DFT results

HISS gives Hf_Ga with added H near the a-HfO2/a-InGa3Zn2O8 interface (z = 2.8 Å into amorphous InGa3Zn2O8, with z = 0 at interface 1) (remark: one site in one model; includes a wider rearrangement of the stack; not checked against measurements) a binding energy (positive if bound) relative to a free H atom (Fermi level at the VBM of amorphous InGa3Zn2O8) of 6.31 eV, a binding energy (positive if bound) relative to a free H atom (Fermi level at mid-gap of amorphous InGa3Zn2O8) of 4.41 eV and a binding energy (positive if bound) relative to a free H atom (Fermi level at the CBM of amorphous InGa3Zn2O8) of 2.50 eV.